First-principles data

compound  functional  remark  result
amorphous niobium lanthanum oxide (Nb0.62La0.38O2.12)  r2SCAN+rVV10  a learned potential made the glass  electronic dielectric constant 4.42; εs 23.0
amorphous Si54B46 oxide  r2SCAN+rVV10  a learned potential made the glass  specific heat capacity in the harmonic approximation at 100 K 0.294 J/g·K; specific heat capacity in the harmonic approximation at 150 K 0.443 J/g·K; specific heat capacity in the harmonic approximation at 200 K 0.573 J/g·K; specific heat capacity in the harmonic approximation at 250 K 0.687 J/g·K; specific heat capacity in the harmonic approximation at room temperature 0.786 J/g·K; specific heat capacity in the harmonic approximation at 400 K 0.944 J/g·K
a-HfYZrON (13.6 at.% Hf, 13.3 at.% Y, 12.1 at.% Zr, 40.3 at.% O and 20.7 at.% N)  r2SCAN+rVV10  a learned potential made the glass  gravimetric density 6.847 g/cm^3; Young's modulus (Y) 131.966 GPa; average number of nearest neighbors per cation 5.910; bond length (mean) 2.202 Å; energy of formation -3.014 eV atom⁻¹
amorphous Ni61Si39  DFT-r2SCAN  a learned potential made the glass  specific heat capacity in the harmonic approximation at 500 K 0.509 J/g·K; specific heat capacity in the harmonic approximation at 600 K 0.516 J/g·K